Simulation summary

* MgRuSi (P4/nmm, #129): DFT-LDA average energy of a set of vacancies 2.33 eV
* Hg$_2$Ta$_2$O$_7$ pyrochlore: r2SCAN+rVV10 mean atomic volume 13 Å³/atom
* HfZrO4 (P212121): r²SCAN density 7.91 g/cm3, energy above the convex hull of competing phases 10 meV atom⁻¹, cohesive energy per atom 7.66 eV atom⁻¹
* Rb3YTeO6 (R-3c): r²SCAN bulk modulus B$_0$ 50 GPa
* Sr3SnH2 (Cmcm): HSE computed VBM–CBM gap 0.6 eV
* Zr$_4$O$_5$N$_2$ (Amm2, #38): r²SCAN density 5.00 g/cm3, energy above the convex hull of competing phases 104 meV atom⁻¹, cohesive energy per atom 7.26 eV atom⁻¹
* Ba$_2$SnSe$_3$F$_2$(011) (Pnma, #62): r2SCAN+rVV10 surface energy per unit area 0.5 J/m²
* FeNiSi$_4$(112) (I4$_1$/amd, #141): r²SCAN E$_{ads}$(H) from r2SCAN -0.58 eV, E$_{ads}$(S) from r2SCAN -1.12 eV, r2SCAN-calculated ΔΔE_ads(H − S) 0.53 eV